r²SCAN predicts that AlGa3Se4Te2 (space group Cm) has a volume of 28 Å³ per atom.

PET-MAD-S 1.6 (machine-learned potential) predicts that CsMgZn3As3 (space group Pmm2) has a formation energy of -0.5 eV per atom.

BEEF-vdW predicts that Ta6PdPt (space group Pm-3) (+1.6% uniaxial deformation along [111]) has a volume of 18 Å³ per atom.

r²SCAN gives Ti3GeO (space group Pm-3m) a formation energy of -1.3 eV per atom.

PBEsol gives MgZnPb2P4O16 (space group C2/m) (using the MgZnSn2P4O16 cell parameters) an electron effective mass of 0.54 electron masses.

SevenNet-0 (machine-learned potential) predicts that Au2SO3 (space group P2_1/c) (remark: doubtful: it relaxed to a cell whose proportions differ from the given one's by over 8%; without LO-TO splitting) has a highest zone-center phonon of 888 cm⁻¹.

r2SCAN+D3(BJ) predicts that HgGaCl4 (space group P-1) has a volume of 27 Å³ per atom.

HSE06 gives UReB3 (space group P6_3/mmc) (+1.6% uniaxial deformation along [11-20]) (remark: doubtful: the average over energy may be far from the value at the Fermi level itself, and can even change the other way) a density of states within about 0.2 eV of the Fermi level of 0.306 states/eV per atom.

PBEsol gives Fe4CoAl2 (space group R-3m) (at 6 GPa) a lattice constant a of 3.922 Å, a lattice constant c of 17.12 Å, a density of 7.345 g/cm³, a mean distance to the nearest neighbour of 2.369 Å, a shortest distance from Al to its first shell of neighbours of 2.409 Å and a longest distance from Al to its first shell of neighbours of 2.800 Å.

r2SCANh predicts that Ba2CuAg3O4 (space group C2/m) has a calculated band gap of 2.8 eV.

PET-OMat-S (machine-learned potential) predicts that Sn2GeSi (space group R-3m) has a volume of 29 Å³ per atom.

MGGAC predicts that C14H8S2 (space group P2_1/c) has a hole mass (harmonic mean over directions) of 3.146 m_e.

PBEsol+SOC predicts that PuMg2 (space group Fd-3m) has a density of states within about 0.2 eV of the Fermi level of 2.396 states/eV per atom, a largest spin moment on one atom of 5.125 μB and a largest orbital moment on one atom, in size of 2.364 μB.

PBEsol gives MgCdSc3Ag (space group I4/mmm) (+2% isotropic strain within the (110) plane) a volume of 21 Å³ per atom.

r²SCAN gives Al4InGaP4As2 (space group Cm) an electron effective mass of 0.34 electron masses.

HSE06+D3(BJ) predicts that C6H2B2F2Se4 (space group P-1) has a formation energy of -0.4 eV per atom.

PET-OMAD-S (machine-learned potential) gives Ta3GaC2 (space group P63/mmc) a volume of 13 Å³ per atom.

PBEsol gives thallium arsenic selenide (space group R3m) (+1.5% uniaxial deformation along [1-100]) an energy relative to the unstrained cell of -0.213 meV/atom and a uniaxial stress, positive in tension of -0.046 GPa.

PBEsol predicts that Sr2Mn2CP2 (space group C2/m) has a formation energy of -0.7 eV per atom.

r²SCAN predicts that Ti2NbVO8 (space group P2/m) has a volume of 11 Å³ per atom.

PBEsol predicts that BaIr2Ga5 (space group Immm) has a calculated band gap of 0.0 eV.

PBEsol predicts that VTaS4 (space group P-1) has a shear modulus (Hill average) of 61.89 GPa, a Young's modulus (Hill average) of 149.2 GPa, a highest zone-centre vibration of the computed cell of 446.8 cm⁻¹, an energy relative to the P2/c order of 2.879 meV/atom, a Poisson's ratio (Hill average) of 0.205 and a longitudinal speed of sound in a polycrystal of 5.404 km/s.

WC predicts that RbScSSe (space group R3m) (remark: doubtful: it includes the strain energy of another functional's geometry) has a formation energy of -1.7 eV per atom.

PET-MAD-S 1.6 (machine-learned potential) gives Hg4S2SeTe (space group P3m1) an elastic constant C44 of 11.60 GPa, a Poisson's ratio (Hill average) of 0.363, a longitudinal speed of sound in a polycrystal of 2.940 km/s, a transverse speed of sound in a polycrystal of 1.362 km/s and an elastic Debye temperature of 148.2 K.

HSE06 predicts that Mo2TiVO8 (space group Cmmm) (remark: not the ground state) has a magnetic moment of 0.2 μB per atom.

PET-MAD-S 1.6+D3(BJ) (machine-learned potential) gives KrF3 (space group P21/c) a formation energy of 0.0 eV per atom.

r²SCAN gives La2YBiO4Te2 (space group Amm2) (-1% uniaxial deformation along [010]) a longest distance from O to its first shell of neighbours of 2.384 Å and a mean transverse strain of 0.278 %.

MACE-MPA-0 (machine-learned potential) predicts that bismuth sulfide (space group Pccn) (+2.4% isotropic strain within the (001) plane) has an energy relative to the unstrained cell of 4.845 meV/atom and a mean in-plane stress, positive in tension of 1.031 GPa.

PET-MAD-S 1.6 (machine-learned potential) predicts that Li2InBS4 (space group Fmm2) has a volume of 18 Å³ per atom.

PBEsol predicts that Fe3Sn2 (space group R-3m) (+3% uniaxial deformation along [0001]) has a volume of 16 Å³ per atom.

HSE06 predicts that Li3CuF6 (space group R3) has a volume of 10 Å³ per atom.

PBEsol predicts that CrPt7 (space group I4/mmm) (+1.5% uniaxial deformation along [001]) (remark: doubtful) has an energy relative to the unstrained cell of 2.356 meV/atom.